DFT results

With r2SCAN, we obtain for a defect pair of a Sc-for-Ga substitution and a Zn-for-Ga substitution in wurtzite GaN a binding energy (positive if they attract) (Sc_Ga(0) + Zn_Ga(0) → Sc_Ga–Zn_Ga(0)) of 0.01 eV and a binding energy (positive if they attract) (Sc_Ga(0) + Zn_Ga(-1) → Sc_Ga–Zn_Ga(-1)) of 0.04 eV.
With HSE06, we obtain for a defect pair of a C-on-Si antisite defect and an interstitial N atom in 4H-SiC (space group #186) (remark: C_Si–N_i(0) can rearrange into a lower defect; C_Si–N_i can rearrange into a lower defect; N_i can rearrange into a lower defect) a binding energy (positive if they attract) (C_Si(0) + N_i(0) → C_Si–N_i(0)) of 1.86 eV.
Calculations on a defect pair of a F-for-O substitution and a Sr-for-Zr substitution in m-ZrO2 with HSE06 yield a binding energy (positive if they attract) (F_O(+1) + Sr_Zr(-2) → F_O–Sr_Zr(-1)) of 0.86 eV.
With HSE06, we obtain for W on Hf's site next to Y on Hf's site in monoclinic HfO2 (space group P21/c) a binding energy (positive if they attract) (W_Hf(+2) + Y_Hf(-1) → W_Hf–Y_Hf(+1)) of 0.61 eV, a binding energy (positive if they attract) (W_Hf(+1) + Y_Hf(-1) → W_Hf–Y_Hf(0)) of 0.35 eV, a binding energy (positive if they attract) (W_Hf(0) + Y_Hf(-1) → W_Hf–Y_Hf(-1)) of 0.10 eV and a binding energy (positive if they attract) (W_Hf(-1) + Y_Hf(-1) → W_Hf–Y_Hf(-2)) of -0.15 eV.